With r2SCAN meta-GGA, we obtain for an O atom (bonded to 1 Ga and 2 Zn; 3.78 Å from the defect) at an O vacancy (charge 0; the missing O was bonded to 2 Ga and 1 Zn; nearest metals Ga at 1.5 Å, Ga at 1.6 Å, Zn at 3.3 Å, Ga at 3.3 Å and Ga at 3.5 Å) in amorphous GaZnO_x (Ga/Zn = 2/1) (remark: such values missed their lab check; a learned potential made the glass; the sign means little, as η is near 1) a quadrupole coupling C_Q of ¹⁷O of 4.40 MHz and a field-gradient asymmetry η of 0.99.
Calculations on an O atom (bonded to 1 In and 2 Ga; 3.22 Å from the defect) at an O vacancy (charge +2; the missing O was bonded to 3 Ga; nearest metals Ga at 1.8 Å, Ga at 2.3 Å, Ga at 2.4 Å, Ga at 2.5 Å and In at 3.5 Å) in amorphous In-Ga oxide (In:Ga = 1:5) with HSE06 on r²SCAN geometries (remark: such values missed their lab check; a learned potential made the glass) yield a quadrupole coupling C_Q of ¹⁷O of 6.06 MHz.
Calculations on an O atom (bonded to 2 Ga and 1 Zn; to 2 In and 1 Ga without the defect; 1.74 Å from the defect) at an O vacancy holding one H (charge +1; as H on metal; the missing O was bonded to 2 Ga and 1 Zn; nearest metals Ga at 1.7 Å, Ga at 1.7 Å, Zn at 2.6 Å, Ga at 3.5 Å and Zn at 3.5 Å) in amorphous 2:3:1 indium-gallium-zinc oxide with LAK on r²SCAN geometries (remark: such values missed their lab check; a learned potential made the glass; includes a lasting rearrangement of the glass) yield a quadrupole coupling C_Q of ¹⁷O of 4.32 MHz.
Calculations on an O atom (bonded to 1 Ga and 2 Zn at 1.82 to 1.91 Å) in amorphous GaZnO_x (Ga/Zn = 5/1) (no defects, quench #5) with r²SCAN with semicore states (remark: such values missed their lab check; a learned potential made the glass) yield a quadrupole coupling C_Q of ¹⁷O of 5.01 MHz.
With LAK on r²SCAN geometries, we obtain for an O atom (bonded to 2 Ga and 1 Zn; 3.80 Å from the defect) at an O vacancy holding two H (charge +2; as one H on metal and a hydroxyl; the missing O was bonded to 2 Ga and 1 Zn; nearest metals Ga at 1.9 Å, Ga at 1.9 Å, Ga at 3.5 Å, Zn at 3.8 Å and Ga at 3.8 Å) in amorphous GaZnO_x (Ga/Zn = 1/1) (remark: such values missed their lab check; a learned potential made the glass; includes a lasting rearrangement of the glass) a quadrupole coupling C_Q of ¹⁷O of 4.83 MHz.
Calculations on an O atom (bonded to 2 In and 1 Ga at 1.92 to 2.17 Å) in amorphous InGaO_x (In/Ga = 2/1) (no defects, quench #7) with LAK on r²SCAN geometries (remark: such values missed their lab check; a learned potential made the glass) yield a quadrupole coupling C_Q of ¹⁷O of 4.09 MHz.
With HSE06 on r²SCAN geometries, we obtain for an O atom (bonded to 1 In and 2 Ga; 2.79 Å from the defect) at an O vacancy (charge +2; the missing O was bonded to 1 In and 2 Ga; nearest metals Ga at 1.8 Å, In at 2.1 Å, Ga at 2.6 Å, Ga at 3.2 Å and In at 3.3 Å) in amorphous InGaO_x (In/Ga = 1/2) (remark: such values missed their lab check; a learned potential made the glass; includes a lasting rearrangement of the glass) a quadrupole coupling C_Q of ¹⁷O of 5.71 MHz.